Task: estimate the PBEsol on HSE06 geometries result for the H–F complex (Hᵢ–F_O) in ordered Hf₀.₅Zr₀.₅O₂ [Pc] (polar orthorhombic phase, Hf and Zr in alternate (001) planes, charge -1, spin 1/2, on the O site with 1 Hf and 2 Zr at a mean 2.11 Å, about C1 symmetry, nucleus: O with 2 Hf at 2.04 to 2.08 Å, 1 Zr at 2.17 Å and 1 H at 2.32 Å, 3.38 Å from the atom with the most spin) (remark: this charge is never the stable one).
Answer: isotropic part of the ¹⁷O hyperfine tensor -12.0 MHz, electron–nuclear dipolar coupling constant T for ¹⁷O (A∥ = A_iso + 2T) -4.17 MHz, ¹⁷O quadrupole coupling constant 1.68 MHz and local spin population from Voronoi analysis 0.048 electrons

Q: What does BEEF-vdW on rev-vdW-DF2 geometries give for an ordered monolayer of the phosphonic acid C11H25O3P (R-PO(OH)2 → RPO3H* + H*, R = undecyl, H* on a surface anion) on HfO₂(001) (monoclinic, clean surface) (Γ = 2.53 molecules nm⁻², 2/cell) (remark: not checked against measurements; protons moved, so the layer isn't quite the equation's product; includes a rearrangement of the surface)?
A: The average reaction energy per adsorbate (uncoated surface and gas as reference, negative = favourable) is -3.52 eV.

Q: What does RPBE//rev-vdW-DF2 give for the reaction Sc(MeCp)3(g) + 3 Al(CH3)3(g) → Al3Sc(s) + 3 cyclo[C(CH2)CHCHCHCH](g) + 9/2 C2H4(g) + 6 H2(g) (remark: this method missed its lab check, putting depositions too far uphill)?
A: The reaction energy without zero-point or thermal corrections is 8.92 eV, the free energy change of the reaction at 200 °C, 1 bar of each gas is 2.54 eV, the free energy change of the reaction at 300 °C, 1 bar of each gas is 1.46 eV and the free energy change of the reaction at 400 °C, 1 bar of each gas is 0.39 eV.

Q: What does BEEF-vdW on rescaled rev-vdW-DF2 geometries give for Ru in place of one N atom 2.4 Å below the N-terminated ε-TaN(10-11) surface (Ru relaxes off the site) (remark: the same calculation in rev-vdW-DF2 missed its lab check on pure metals; metastable, as a structure with a displaced host atom lies over 1 eV lower)?
A: The substitution energy (Ru taken from solid Ru, N returned to gaseous NH3 minus 3/2 H2) is 6.04 eV and the E_segr from a like site at 4.8 Å depth to this site (negative if exothermic) is -0.52 eV.

Q: What does DFT (PBEsol) give for Lu₃Os intermetallic [Pnma] (r2SCAN cell and atomic positions, with b > a > c)?
A: The mean Fermi velocity v_F is 2.69 ×10⁵ m/s.

Task: estimate the r2SCAN+rVV10 result for (1-ethyl-1,4-cyclohexadiene)(ethylbenzene)ruthenium adsorbed on a full inhibitor layer of trimethoxy(propyl)silane (bound by Si(nPr)(OMe)3 + H* → SiC5H13O2* + CH4O; 2.8 per nm²), less one molecule per cell, on a-SiO₂ with an OH site density of 4.1 sites/nm² (lateral cell area: 1.45 nm²) (remark: one patch of a glass that a learned potential made; the slab has a lower form).
Answer: shortest H–O distance between the molecule and the surface (H in the molecule, O in the surface) 2.41 angstrom, height of the precursor Ru atom above the topmost heavy atom of the undisturbed layer 0.2 angstrom and adsorbate net charge from Bader analysis 0.02 e

Q: What does RPBE//rev-vdW-DF2 give for atomic I adsorbed on Si-terminated C54-TiSi2(111) precovered with 8.8 Si per nm² (1.36 nm² cell) (remark: the same calculation in rev-vdW-DF2 missed its lab check on clean surfaces)?
A: The energy of adsorption (negative = exothermic) is -1.84 eV and the adsorption energy difference from the bare surface (positive if weaker) is 0.13 eV.

Task: estimate the ωB97X-D3(BJ) result for gaseous Zr(NH2)⁻ (triplet, anion of: amidozirconium).
Answer: distance between Zr and N 2.078 angstrom

Q: What does DFT (PBEsol) give for the Si vacancy on Rh-terminated Pnma Rh2Si(100) (non-reconstructed surface, lowest-γ termination) (remark: not checked against measurements)?
A: The effective formation energy, measured from the perfectly stoichiometric bulk crystal at 300 °C is 0.77 eV.

Q: What does binary-encounter-Bethe (BEB) theory on Hartree-Fock orbitals with an ωB97M-V threshold give for gaseous Ni(CNMe) (name: (methyl isocyanide)nickel) (remark: not checked against measurements; its ionization threshold is unsure; Hartree-Fock's electronic state may differ from DFT's)?
A: The electron-impact TICS at 8 eV is 0.511 Å², the electron-impact TICS at 10 eV is 0.971 Å², the electron-impact TICS at 12 eV is 1.34 Å², the electron-impact TICS at 15 eV is 1.97 Å², the electron-impact TICS at 20 eV is 3.27 Å² and the electron-impact TICS at 30 eV is 5.66 Å².

Task: estimate the optB88-vdW//r2SCAN+rVV10 result for the reaction Ru(dmbd)(CO)3 → C9H9O3Ru* + H* (by C-H scission; Ru(dmbd)(CO)3 = tricarbonyl(2,3-dimethylbutadiene)ruthenium) on clean Ru(0001) surface (lateral cell area: 1.01 nm²) (remark: r2SCAN+rVV10 missed its lab check on barriers).
Answer: E_a from the adsorbed state 0.35 eV and apparent barrier (transition state vs. separated reactants) -2.87 eV

Task: estimate the r2SCAN+rVV10 result for a single Sr adatom on suspended graphene with a Stone–Wales (55-77) defect (in its adsorbed configuration) (remark: this method missed its lab check).
Answer: magnitude of z relative to the sheet midplane 2.06 angstrom

Task: estimate the LAK on r2SCAN geometries result for an In atom (neighbours O at 2.09, 2.11, 2.18 and 2.53 Å; nearest metal Zn at 3.16 Å; 2.14 Å from the defect) with the most spin in its sphere at an O vacancy (charge +1; the missing O was bonded to 3 In and 1 Zn; nearest metals In at 2.1 Å, In at 2.5 Å, Zn at 2.6 Å, In at 2.9 Å and Zn at 3.4 Å) in amorphous indium-zinc oxide (1:1 In:Zn) (remark: not checked against measurements; a learned potential made the glass; it may ionize in a larger cell; the isotropic part lacks core polarization; this form is never the stable one in HSE06).
Answer: isotropic hyperfine constant A_iso of ¹¹⁵In 4239 MHz, weakest principal hyperfine coupling to the indium-115 nucleus 4156 MHz, ¹¹⁵In hyperfine coupling tensor principal component (intermediate in magnitude) 4162 MHz and largest-magnitude principal value of the ¹¹⁵In hyperfine tensor 4399 MHz

Q: What does hybrid DFT (HSE06) give for the vacancy–Zn complex (v_In–Zn_In) in cubic In₂O₃ (charge -1, spin 1/2, on the In site with 6 O at a mean 2.18 Å and the In site with 6 O at a mean 2.19 Å, about C1 symmetry, nucleus: In with 6 O at 2.11 to 2.47 Å, 2.47 Å from the atom with the most spin) (remark: the isotropic part lacks core polarization)?
A: The isotropic part of the ¹¹⁵In hyperfine interaction is -34.3 MHz and the ¹¹⁵In anisotropic HF coupling A_aniso (A∥ = A_iso + 2A_aniso) is 0.36 MHz.

Task: estimate the ωB97X-D3(BJ) result for gaseous Ir(hfac)(C2H4)2 (name: bis(ethylene)(hexafluoroacetylacetonato)iridium).
Answer: iridium–oxygen distance (centre to ligand) 2.072 angstrom, iridium–carbon distance (centre to ligand) 2.095 angstrom, C2H4-Ir-C2H4 angle 97 degrees, smallest C2H4-Ir-O angle 87 degrees, largest C2H4-Ir-O angle 177 degrees and θ_O-Ir-O 90 deg

Task: estimate the DFT (r2SCAN) result for Pca2_1 Hf₀.₅Zr₀.₅O₂:(Y,Ce) with 12.5% Y and 6.25% Ce on the cation sublattice and 3.12% charge-compensating V_O on the O sublattice (no applied stress, one SQS realization with cell contents Hf₁₃Zr₁₃Y₄Ce₂O₆₂) (remark: not checked against measurements; the polar phase is strongly distorted; a more distorted form of the stress-free polar phase is lower).
Answer: mean high-frequency relative permittivity 4.85

Q: What does CCSD(T)//ωB97X-D3(BJ) give for the gas-phase dissociation CH2FCl → CH2Cl + F (remark: not checked against measurements)?
A: The bond cleavage energy at 0 K is 4.66 eV.

Q: What does ωB97M(2)//PBE0-D3(BJ) give for the gas-phase reaction BMe2(iPr) → BMe2 + iPr (remark: not checked against measurements)?
A: The bond dissociation enthalpy, ΔH_298 is 407.5 kJ/mol.

Q: What does r2SCAN+rVV10 give for Y-doped wurtzite Al₀.₆₇Sc₀.₃₃N with Y on 8.33% of cation sites (film orientation (0001), +1% biaxial strain, single quasi-random Al₂₈Sc₁₆Y₄N₄₈ supercell, lowest unconstrained path located for switching 48 formula units)?
A: The V‡ per cation site is 24.00 Å^3, the c/a ratio at the transition state is 1.461 and the theoretical bandgap (at the transition state) is 2.68 eV.

Q: What does DFT (PBEsol) give for L12 Al3Zr [Pm-3m]?
A: The lattice parameter a is 4.072 angstrom.
When it is measured, a = 4.073 Å (L1_2, metastable cubic phase).

Q: What does DFT (PBEsol) give for the band of the C-H stretch of CH bonded to three C (3 modes per cell) at the reacting site after the step C-H* + SiMe3(NMe2) → C-SiMe3* + HNMe2 on diamond(111), with one H on each top C atom (0.9 nm² cell) (remark: the product may have lower forms)?
A: The average bond length for the stretching mode is 1.102 angstrom.

Task: estimate the TASK on r2SCAN geometries result for P63mc 4H-SiC with 0.781% substitution of C by N (3.8×10²⁰ cm⁻³) (dopants: neutral and periodic, site: hexagonal, neighbors: 4 Si, lattice: undoped r2SCAN, site symmetry: 3m, SOC: off) (remark: the same calculation in HSE06 missed its lab check; another form is close in energy, and other methods may prefer it).
Answer: electron effective mass from the plasma frequency (undoped host, rigid bands, same n) 0.391 m0 and unscreened plasmon energy of the undoped host at matched electron density in the rigid-band approximation (RBA) 1.15 eV

Task: estimate the r2SCAN ΔSCF result for an In atom (neighbours O at 2.04, 2.05, 2.20, 2.24 and 2.34 Å; nearest metal In at 3.21 Å; 2.52 Å from the defect) at an O vacancy (charge +2; the missing O was bonded to 2 In and 2 Zn; nearest metals Zn at 2.5 Å, Zn at 2.5 Å, In at 2.5 Å, In at 3.0 Å and Zn at 3.1 Å) in amorphous 2:1:3 indium-gallium-zinc oxide (remark: not checked against measurements; a learned potential made the glass; without the cell's charged background, about 0.2 eV higher per unit of positive charge).
Answer: indium 3d core-level binding energy minus its mean value in the film without defects 0.51 eV

Q: What does PBEsol ΔSCF on r2SCAN+rVV10 geometries give for an O atom (bonded to C, and to 2 Mo of the surface; O-C 1.29 Å, O-surface Mo 2.20 to 2.21 Å) of intact adsorbed Mo(CO)6 on Mo(110) with one threefold-site O atom per two top-layer Mo atoms (2×1 periodicity) (θ = 0.89 nm⁻²) (remark: not checked against measurements; at best metastable, as a reacted form is lower)?
A: The O 1s XPS chemical shift (work function of the adsorbate-free surface added) from O bound to C in gas-phase molybdenum hexacarbonyl is -2.81 eV.

Q: What does r2SCAN+rVV10 give for the reaction Mg (adatom) + Ga (top layer) → Mg (top layer) + Ga (adatom) (an adatom's exchange into the top layer) on clean GaP(110) (1.25 nm² cell) (remark: not checked against measurements)?
A: The energy of the products relative to the reactants is 0.35 eV and the reaction energy for forming the product at the most favourable site found is -0.37 eV.

Task: estimate the DFT (PBEsol) result for a pseudomorphic W overlayer on Fe(100) (remark: the same calculation in r2SCAN+rVV10 missed its lab check on wetting).
Answer: ΔE per atom for adding monolayer 1 from unstrained bulk metal (< 0 for wetting) 0.57 eV, formation energy per atom of monolayer 2 relative to the unstrained bulk metal 0.36 eV, formation energy per atom of monolayer 3 relative to the unstrained bulk metal 0.52 eV, surface energy change Δγ at 1 ML, with the film metal referenced to its bulk 1.17 J m-2, E_b per atom at 1 ML vs. free atoms (positive = bound) 8.58 eV and first-monolayer subsurface energy relative to the surface overlayer, per atom (negative if burial is favoured) -0.17 eV

Q: What does ωB97M-V/SMD//B3LYP-D4 give for the aqueous oxidation of the Si-Ge bond of SiF3-GeH3 (a cluster model of SiGe) by peracetic acid (3 further explicit waters, etchant at 1 mol/L, multistep oxidation) (remark: this method missed its lab check)?
A: The ΔG_RC relative to isolated reactants (T = 25 °C) is 27.0 kJ/mol, the G_rel of the Si–O bond-forming, H-transfer transition state TS1 (25 °C, zero at separated reactants) is 35.5 kJ/mol, the free energy of the adduct intermediate relative to the isolated reactants at 25 °C is 27.6 kJ/mol, the G(TS2) − G(separated reactants) at 25 °C (TS2: Ge–O formation, Si–Ge and O–O cleavage, H transfer) is 49.5 kJ/mol and the Gibbs free energy change from the separated reactants to the product complex at 25 °C is -454.5 kJ/mol.

Task: estimate the RPBE//rev-vdW-DF2 result for an adlayer of atomic I on Al-terminated γ-TiAl(110) (simulation cell of 1.37 nm² in the surface plane) (remark: not checked against measurements).
Answer: ΔE_f per adsorbate at 0.7 nm^-2 vs. I2(g), mean -1.19 eV, ΔE_f per adsorbate at 2.2 nm^-2 vs. I2(g), mean -1.17 eV and ΔE_f per adsorbate at 3.7 nm^-2 vs. I2(g), mean -1.13 eV

Task: estimate the DD-RSH-CAM result for substitutional Sb on the Ta site in B-Ta₂O₅.
Answer: d_min(Sb–O), q = -2 1.94 angstrom and off-center distance of the Sb dopant, charge state -2 0.18 angstrom

Q: What does RPBE give for the (32-52) twin boundary in WC-type MoP (remark: not checked against measurements)?
A: The γ_GB is 1.513 J m-2.

Task: estimate the DFT (r2SCAN) result for an interstitial Ru atom in porous organosilicate glass (SiCOH) with two methyls per three Si atoms (charge q = +1, average of all cells) (remark: the glass is a bond-switching model; a saddle is unconfirmed).
Answer: Bader atomic charge of Ru at the TS of the hop 0.79 e, transition-state total magnetic moment for migration 3 μB, NN distance of Ru (migration transition state, TS) 2.17 angstrom and E_strain(TS) of the amorphous host, migration 0.56 eV

Q: What does optB88-vdW//r2SCAN+rVV10 give for the reaction MoCl5 → MoCl4* + Cl* at a full inhibitor layer of benzotriazole (bound by benzotriazole → C6H4N3* + ½ H2; 5.0 per nm²), less one molecule per cell, on clean (100)-oriented TiN surface (lateral cell area: 1.78 nm²) (remark: not checked against measurements)?
A: The ΔE_rxn (separated reactants → adsorbed products) is -1.14 eV.